Task: estimate the PBEsol result for rhombohedral Al$_3$In$_4$Sb$_7$ (R3m) (biaxially strained by +3% in the (0001) plane).
Answer: strain energy 16.68 meV atom⁻¹ and average of the two in-plane principal stresses (tension taken as positive) 2.640 GPa

Q: What does rigid-ion Morse (force field) give for Ruddlesden-Popper Ba$_2$O$_4$Zr (ε = +3% along [001], all other strain components zero)?
A: The strain energy is 8.260 meV atom⁻¹ and the σ (uniaxial, tension positive) is 4.852 GPa.